Crystal & Space group & Case & Functional & Remark & Result \\
\hline
monoclinic Al$_7$BN$_8$ & Cm, no. 8 & Li at the B position, an ordered alloy & DD-RSH-CAM & - & no-phonon line energy for electron trapping by the defect in charge state -1 3.88 eV; E$_{rel}$ (e⁻ capture at q = -1) 0.86 eV; avg. phonon energy (e⁻ capture at q = -1) 79 meV; lower-bound estimate of the Huang–Rhys parameter S for electron trapping in charge state -1 10.9; classical electron capture barrier ΔE$_b$ (initial charge -1) 2.64 eV; emission peak energy for radiative electron capture in charge state -1 3.02 eV \\
monoclinic ordered Sc$_{0.125}$Al$_{0.875}$N & Cm, no. 8 & Nb at the Sc position, an ordered alloy & HSE06 hybrid DFT & - & zero-phonon line for hole capture in charge state +1 3.04 eV; Franck-Condon shift d$_{FC}$ for capture of a hole by a center of charge +1 0.82 eV; average phonon energy for hole capture in charge state +1 87 meV; lower bound on the HR factor for hole capture at charge +1 9.5; classical hole capture barrier from the configuration coordinate diagram (initial charge +1) 1.50 eV; emission peak energy for radiative hole capture in charge state +1 2.22 eV \\
cubic ordered Mg$_{0.75}$Cd$_{0.25}$Te & P-43m, no. 215 & Ga at the Cd position, an ordered alloy & HSE06 hybrid DFT & a charge may not be stable; this method missed its lab check on levels & zero-phonon line for hole capture in charge state 0 2.08 eV; Franck-Condon shift d$_{FC}$ for capture of a hole by a center of charge 0 0.48 eV; average phonon energy for hole capture in charge state 0 19 meV; lower bound on the HR factor for hole capture at charge 0 25.2; classical hole capture barrier from the configuration coordinate diagram (initial charge 0) 1.33 eV; emission peak energy for radiative hole capture in charge state 0 1.60 eV \\
CuAu-ordered Ga$_{0.5}$Al$_{0.5}$As & P-4m2, no. 115 & Fe at the Al position, an ordered alloy & HSE06 hybrid DFT & this method missed its lab check on levels & no-phonon line energy for electron trapping by the defect in charge state 0 1.27 eV \\